PBE run on ordered PdSi0.25Ge0.75 [P21/m], pressurized to 9 GPa finished: near-Fermi-level density of states (DOS, window half-width ≈ 0.4 eV) = 0.268 states/eV per atom
r²SCAN run on RuCoNi2Si8 [P4mm] finished: near-Fermi-level density of states (DOS, window half-width ≈ 0.4 eV) = 0.274 states/eV per atom
PBE run on Si3C [P3m1], pressurized to 1.5 GPa finished: near-Fermi-level density of states (DOS, window half-width ≈ 0.4 eV) = 0.245 states/eV per atom
PBE run on LaIrSi-type BaPtAs finished: near-Fermi-level density of states (DOS, window half-width ≈ 0.4 eV) = 0.422 states/eV per atom
PBE run on Ta3Ru2Rh2Co5 [Pmm2], (001)-plane biaxial strain: -3% finished: near-Fermi-level density of states (DOS, window half-width ≈ 0.4 eV) = 0.974 states/eV per atom, direction-averaged in-plane stress σip (positive for tension) = -12.07 GPa
r2SCAN+D3(BJ)-ATM run on In4NPAs2 [Cm], Cm order with 46% unlike pairs finished: near-Fermi-level density of states (DOS, window half-width ≈ 0.4 eV) = 0.068 states/eV per atom
r²SCAN run on EuBi3 [P4/mmm], (001)-plane biaxial strain: -1.5% finished: near-Fermi-level density of states (DOS, window half-width ≈ 0.4 eV) = 0.886 states/eV per atom, largest local magnetic moment (spin contribution) = 6.878 μ_B
r²SCAN run on Ru11Rh [Amm2] finished: near-Fermi-level density of states (DOS, window half-width ≈ 0.4 eV) = 0.805 states/eV per atom
PBEsol run on CoAg [Fdd2] finished: near-Fermi-level density of states (DOS, window half-width ≈ 0.4 eV) = 1.099 states/eV per atom, degree of spin polarisation around EF = -69.78 %, largest local magnetic moment (spin contribution) = 1.772 μ_B
r²SCAN run on NbTaN2 [Imm2] finished: near-Fermi-level density of states (DOS, window half-width ≈ 0.4 eV) = 0.077 states/eV per atom, ΔE relative to the P-6m2 ordered structure (25% unlike pairs) = 0.934 meV atom⁻¹
r²SCAN run on Ti8CN3 [P2/m], pressurized to 3 GPa finished: near-Fermi-level density of states (DOS, window half-width ≈ 0.4 eV) = 0.486 states/eV per atom
BLYP run on Nb3TiO8 [C222] finished: near-Fermi-level density of states (DOS, window half-width ≈ 0.4 eV) = 0.375 states/eV per atom
PBEsol run on TiCo2NiSi2 [Pmc21] finished: near-Fermi-level density of states (DOS, window half-width ≈ 0.4 eV) = 0.682 states/eV per atom
r²SCAN run on FeCoPtNi [Pm], uniaxial strain ∥ [100]: -1.5% finished: near-Fermi-level density of states (DOS, window half-width ≈ 0.4 eV) = 0.773 states/eV per atom, degree of spin polarisation around EF = -60.07 %, largest local magnetic moment (spin contribution) = 3.056 μ_B
r2SCAN+rVV10 run on Ta3PbS6 [P63/mcm] finished: near-Fermi-level density of states (DOS, window half-width ≈ 0.4 eV) = 0.251 states/eV per atom
WC run on Ba4BiAs [Cmcm], (100)-plane biaxial strain: +1.5% finished: near-Fermi-level density of states (DOS, window half-width ≈ 0.4 eV) = 0.553 states/eV per atom, energy relative to the unstrained structure = 3.891 meV atom⁻¹, direction-averaged in-plane stress σip (positive for tension) = 1.020 GPa
LDA run on Al3B5As8 [Cm], (010)-plane biaxial strain: +1% finished: near-Fermi-level density of states (DOS, window half-width ≈ 0.4 eV) = 0.142 states/eV per atom, energy relative to the unstrained structure = 1.948 meV atom⁻¹, direction-averaged in-plane stress σip (positive for tension) = 1.694 GPa
r2SCAN+rVV10 run on W3ReS8 [P-6m2] finished: near-Fermi-level density of states (DOS, window half-width ≈ 0.4 eV) = 0.237 states/eV per atom
PBEsol run on HfNbAlC [P-6m2] finished: near-Fermi-level density of states (DOS, window half-width ≈ 0.4 eV) = 0.367 states/eV per atom
PBE+D2 run on Mo3VS4Se4 [P3m1] finished: near-Fermi-level density of states (DOS, window half-width ≈ 0.4 eV) = 0.148 states/eV per atom, degree of spin polarisation around EF = -17.44 %, largest local magnetic moment (spin contribution) = 0.657 μ_B
PBEsol run on Ta3Al3C5 [P63/mmc], pressurized to 10 GPa finished: near-Fermi-level density of states (DOS, window half-width ≈ 0.4 eV) = 0.242 states/eV per atom
PBEsol run on WPO5 [Pnma], -0.5% biaxial strain in the (001) plane (remark: doubtful) finished: near-Fermi-level density of states (DOS, window half-width ≈ 0.4 eV) = 0.366 states/eV per atom
r²SCAN run on FeRu [Fd-3m] (remark: not the ground state) finished: near-Fermi-level density of states (DOS, window half-width ≈ 0.4 eV) = 1.008 states/eV per atom, degree of spin polarisation around EF = 5.06 %, largest local magnetic moment (spin contribution) = 2.750 μ_B
PBE run on HfZrW2O8 [C222] (remark: doubtful) finished: near-Fermi-level density of states (DOS, window half-width ≈ 0.4 eV) = 0.406 states/eV per atom